{"formula": "alpha-quartz SiO2", "case": "Cr_Si, charge 0, spin 1, about C2 symmetry, nucleus: Si with 4 O at 1.61 to 1.62 Å, 3.13 Å from the atom with the most spin, mean of 2 alike, the lower in isotropic coupling's size of 2 such", "xc": "DD-PBE0 on HSE06 geometries", "spin-up minus spin-down electron count in the atom's Voronoi cell [electrons]": 0.004}
{"formula": "4H-SiC", "sg": "P6_3mc, no. 186", "case": "B_i, 4H polytype, charge 0, spin 1/2, about Cs symmetry, nucleus: Si with 4 C at 1.86 to 1.90 Å, 4.38 Å from the atom with the most spin, mean of 2 alike", "xc": "DD-PBE0 on HSE06 geometries", "remark": "this charge is never the stable one", "spin-up minus spin-down electron count in the atom's Voronoi cell [electrons]": 0.009}
{"formula": "diamond cubic Si", "case": "nearest-neighbor Al_Si–Au_Si pair, charge +1, spin 1/2, about Cs symmetry, nucleus: Si with 4 Si at 2.33 to 2.36 Å, 6.17 Å from the atom with the most spin, mean of 2 alike", "xc": "HSE", "spin-up minus spin-down electron count in the atom's Voronoi cell [electrons]": 0.028, "PAW-sphere s spin population of the atom [electrons]": 0.001, "spin-up minus spin-down p occupation in the atom's PAW sphere [electrons]": 0.011, "d-orbital spin population in the atom's PAW sphere [electrons]": 0.002}
{"formula": "baddeleyite-type HfO2", "case": "nearest-neighbor Si_Hf–V_O pair, charge +1, spin 1/2, on the O site with 3 Hf at a mean 2.08 Å, about C1 symmetry, nucleus: Hf with 7 O at 2.02 to 2.36 Å, 3.46 Å from the atom with the most spin", "xc": "DD-PBE0 on HSE06 geometries", "remark": "this charge is never the stable one", "spin-up minus spin-down electron count in the atom's Voronoi cell [electrons]": 0.004}
{"formula": "β-Si3N4", "case": "Ge_Si, charge -1, spin 1/2, about Cs symmetry, nucleus: Si with 4 N at 1.71 to 1.74 Å, 5.88 Å from the atom with the most spin, mean of 2 alike", "xc": "DD-PBE0 on HSE06 geometries", "remark": "this charge is never the stable one", "spin-up minus spin-down electron count in the atom's Voronoi cell [electrons]": 0.005}
{"formula": "zinc blende GaP", "sg": "F-43m, no. 216", "case": "V_P, charge 0, spin 1/2, about Cs symmetry, nucleus: P with 4 Ga at 2.35 to 2.37 Å, 2.35 Å from the atom with the most spin, mean of 2 alike", "xc": "r²SCAN on HSE06 geometries", "remark": "this charge is never the stable one", "spin-up minus spin-down electron count in the atom's Voronoi cell [electrons]": 0.040}
{"formula": "zinc blende Si0.5Ge0.5", "case": "nearest-neighbor P_Ge–V_Si pair, an ordered alloy, charge 0, spin 1/2, about Cs symmetry, nucleus: Ge with 4 Si at 2.40 to 2.41 Å, 3.99 Å from the atom with the most spin, mean of 2 alike", "xc": "DD-PBE0 on HSE06 geometries", "spin-up minus spin-down electron count in the atom's Voronoi cell [electrons]": 0.036}